Calculated properties

compound & symmetry & theory & density [g/cm³] & energy above competing phases [meV/atom] & cohesive energy [eV/atom] & states at Fermi level [per eV per atom] \\
\hline
monoclinic CoSi2Zr2 & C2/m & r2SCAN meta-GGA & 6.18 & -7 & 5.98 & 0.37 \\
trigonal BMgSc & P-3m1 & r2SCAN+rVV10 & 2.67 & 20 & 4.56 & 0.65 \\